crystal & symmetry & theory & energy relative to the composition-weighted average of TaCr$_2$ and NbCr$_2$ in their Fd$\bar{3}$m forms [meV atom⁻¹] \\
\hline
TaNbCr$_4$ & I$\bar{4}$m2, tetragonal & PET-OMat-S (machine-learned potential) & -1.238 \\